First-principles data

Q: What does PBEsol give for the (010) facet of La5Ag4 intermetallic (C2/m) (4.0 Å film)?
A: The density of states N(E) averaged over approximately EF ± 0.2 eV is 1.439 states/eV per atom.

Task: estimate the MS-PBEl result for the (001) surface of TaPt2 (Cmcm) (11.8 Å film).
Answer: theoretical band-gap energy 0.00 eV

Q: What does MACE-MPA-0 (machine-learned potential) give for Sr2In2Al (C2/m)?
A: The volume per atom is 31.1 Å³ per atom.

Task: estimate the PBEsol result for SrMgZnF6 (P312).
Answer: formation enthalpy -3.27 eV atom⁻¹

Task: estimate the HISS result for Ag on the Au site in HfAuIn intermetallic (F-43m) (1 in 16).
Answer: theoretical largest energy gap near the Fermi level 0.557 eV and theoretical gap between the highest occupied and lowest unoccupied levels 0.557 eV

Task: estimate the HSE06 result for AgCoF4 (Cmmm) (remark: not the ground state).
Answer: theoretical largest energy gap near the Fermi level 2.102 eV, theoretical gap between the highest occupied and lowest unoccupied levels 2.102 eV and maximum spin magnetic moment on a single atom 3.235 μB

Task: estimate the r2SCAN result for Al substituting for In in Y6FeIn2 (P-62m) (1 in 6).
Answer: density of states N(E) averaged over approximately EF ± 0.4 eV 0.828 states/eV per atom, spin polarization near the Fermi level 25.02 %, total spin magnetic moment of the cell 3.967 μB and maximum spin magnetic moment on a single atom 2.673 μB

Q: What does r²SCAN+SOC give for Pb on the In site in indium gallium antimonide (InGaSb2) (Pmc21) (1 in 8) (remark: doubtful: it includes the strain energy of another functional's geometry)?
A: The ΔE_sub is 1.08 eV.

Q: What does HSE06 give for Sn on the Pd site in TiPd2 intermetallic (I4/mmm) (1 in 18)?
A: The density of states N(E) averaged over approximately EF ± 0.4 eV is 0.353 states/eV per atom.

Q: What does LDA give for Ca2Ag4ZnGa3 intermetallic (P-4m2)?
A: The density of states N(E) averaged over approximately EF ± 0.4 eV is 0.464 states/eV per atom.

Task: estimate the r2SCAN result for a neutral vacancy on the Br sublattice (site 2 of 3) in sodium gallium bromide (NaGaBr4) (Pnma) (24-atom cell).
Answer: total spin magnetic moment of the cell 1 μB and maximum spin magnetic moment on a single atom 0.276 μB

Q: What does r2SCAN give for Hf substituting for Zn (site 2 of 2) in 4H-ZnS (P63mc) (1 in 16) (remark: doubtful: the moment doesn't fit the electron count, so bands are partly filled on this k-mesh)?
A: The total spin magnetic moment of the cell is 1.889 μB and the maximum spin magnetic moment on a single atom is 0.801 μB.